Calculated properties

| Compound | Space group | System | Method | Result |
|---|---|---|---|---|
| Sc$_4$BiSe$_3$ | Pmmm | under uniaxial strain of -1.2% in the [010] direction | r2SCAN meta-GGA | longest distance from Bi to its first shell of neighbours 2.940 Å; mean transverse strain 0.164 % |
| Li$_2$Ba$_2$BiSb | Imma | (001)-plane biaxial strain: -1% | HSE06 hybrid DFT | longest distance from Bi to its first shell of neighbours 2.978 Å; strain normal to the (001) plane 0.877 % |
| bismuth diselenide | C2/m | under uniaxial strain of -2.4% in the [010] direction | HSE06+D3 | longest distance from Bi to its first shell of neighbours 2.977 Å; mean transverse strain 0.539 % |
| Pb$_4$Bi$_4$Se$_5$Te$_5$ | Pm | (001)-plane biaxial strain: +2.4% | r²SCAN+rVV10 | longest distance from Bi to its first shell of neighbours 3.312 Å; strain normal to the (001) plane -2.776 % |
| bismuth tungsten oxide | C2/m | (100)-plane biaxial strain: -2% | r2SCAN meta-GGA | longest distance from Bi to its first shell of neighbours 2.671 Å; strain normal to the (100) plane 2.201 % |
| Li$_{12}$As$_2$BiP | Imm2 | under uniaxial strain of -2.4% in the [010] direction | r2SCAN meta-GGA | longest distance from Bi to its first shell of neighbours 2.928 Å; mean transverse strain 0.076 % |
| BaSrBi4O12 | C2/m | +1.6% biaxial strain in the (001) plane | r2SCAN meta-GGA | longest distance from Bi to its first shell of neighbours 2.151 Å; strain normal to the (001) plane -1.788 % |
| Eu$_2$BiSb$_2$ | Immm | under uniaxial strain of +2% in the [010] direction | DFT (PBEsol) | longest distance from Bi to its first shell of neighbours 3.279 Å; mean transverse strain -0.545 % |
| CaLa$_2$CoBi | Imma | (001)-plane biaxial strain: +1% | r2SCAN meta-GGA | longest distance from Bi to its first shell of neighbours 3.803 Å; strain normal to the (001) plane -0.609 % |
| RuBi$_2$O$_6$ | C2/m | (100)-plane biaxial strain: +1.6% | r2SCAN meta-GGA | longest distance from Bi to its first shell of neighbours 2.729 Å; strain normal to the (100) plane -1.936 % |
| Sc$_6$Bi$_2$SbTe$_3$ | C2/m | (001)-plane biaxial strain: -3% | r2SCAN meta-GGA | longest distance from Bi to its first shell of neighbours 2.936 Å; strain normal to the (001) plane 3.082 % |
| monoclinic bismuth sesquioxide | - | (001)-plane biaxial strain: +4.5% | r2SCAN meta-GGA | longest distance from Bi to its first shell of neighbours 2.887 Å; strain normal to the (001) plane -1.981 % |
| AgBi$_2$S$_3$Cl | P2$_1$/m | (001)-plane biaxial strain: +2% | DFT (PBEsol) | longest distance from Bi to its first shell of neighbours 3.257 Å; strain normal to the (001) plane -2.287 % |
| monoclinic barium bismuth oxide | C2/m | under uniaxial strain of +4.5% in the [001] direction | r2SCAN meta-GGA | longest distance from Bi to its first shell of neighbours 2.341 Å; mean transverse strain -1.320 % |
| BiS2 | C2/m | +1.6% uniaxial strain along [001] | r²SCAN+D3(BJ) | longest distance from Bi to its first shell of neighbours 3.435 Å; mean transverse strain -0.210 % |
| bismuthinite (Bi2S3) | Pnma | - | r²SCAN+D3(BJ) | longest distance from Bi to its first shell of neighbours 3.407 Å |
| Cs$_2$AuBi | Cmcm | (100)-plane biaxial strain: +1.5% | HSE06 hybrid DFT | longest distance from Bi to its first shell of neighbours 2.754 Å; strain normal to the (100) plane -0.661 % |
| Ba$_2$BiTaO$_6$ | Pmm2 | under uniaxial strain of -1% in the [010] direction | DFT (PBEsol) | longest distance from Bi to its first shell of neighbours 2.396 Å; mean transverse strain 0.456 % |
| InAl$_2$B$_2$BiSb$_4$ | Imm2 | - | r2SCAN meta-GGA | longest distance from Bi to its first shell of neighbours 2.822 Å |
| dibismuth tetroxide | C2/c | (100)-plane biaxial strain: +1.5% | HSE06 hybrid DFT | longest distance from Bi to its first shell of neighbours 2.328 Å; strain normal to the (100) plane 1.389 % |
| LaBiO$_4$ | C2/c | under uniaxial strain of +1% in the [010] direction | HSE06 hybrid DFT | longest distance from Bi to its first shell of neighbours 2.362 Å; mean transverse strain -0.255 % |
| InSnBi | Pnma | - | r2SCAN meta-GGA | longest distance from Bi to its first shell of neighbours 3.908 Å |
| La$_4$Bi$_3$Te | P2/c | (100)-plane biaxial strain: -0.5% | r2SCAN meta-GGA | longest distance from Bi to its first shell of neighbours 3.312 Å; strain normal to the (100) plane 0.509 % |
| Bi$_6$S$_2$Te$_7$ | C2/m | (100)-plane biaxial strain: -1.5% | r²SCAN+D3(BJ) | longest distance from Bi to its first shell of neighbours 3.274 Å; strain normal to the (100) plane 1.288 % |
| parkerite-type Pd$_3$Bi$_2$Se$_2$ | - | under uniaxial strain of -0.75% in the [001] direction | r2SCAN meta-GGA | longest distance from Bi to its first shell of neighbours 3.067 Å; mean transverse strain 0.285 % |
| demicheleite-(Br) (bismuth thiobromide) | Pnma | (010)-plane biaxial strain: +2.4% | r²SCAN+D3(BJ) | longest distance from Bi to its first shell of neighbours 3.025 Å; strain normal to the (010) plane -0.974 % |
| FeBi$_2$F$_8$ | C2/m | (001)-plane biaxial strain: +1.5% | HSE06 hybrid DFT | longest distance from Bi to its first shell of neighbours 2.824 Å; strain normal to the (001) plane -1.606 % |
| CuBiW$_2$O$_8$ | P1 | - | DFT (PBEsol) | longest distance from Bi to its first shell of neighbours 2.371 Å |
| Sr$_2$Ga$_2$Bi | Cmmm | (001)-plane biaxial strain: +2% | r2SCAN meta-GGA | longest distance from Bi to its first shell of neighbours 3.198 Å; strain normal to the (001) plane -1.652 % |
| Sr$_2$ZnPBi | Cmc2$_1$ | P = 4 GPa | r2SCAN meta-GGA | longest distance from Bi to its first shell of neighbours 3.342 Å; change in volume -8.108 % |
| In$_7$GaAs$_4$Bi$_4$ | Pm | under uniaxial strain of +0.5% in the [010] direction | r2SCAN meta-GGA | longest distance from Bi to its first shell of neighbours 2.932 Å; mean transverse strain -0.142 % |
| SnGeBi$_4$Te$_8$ | Cm | under uniaxial strain of -1.5% in the [010] direction | r²SCAN+D3(BJ) | longest distance from Bi to its first shell of neighbours 3.276 Å; mean transverse strain 0.527 % |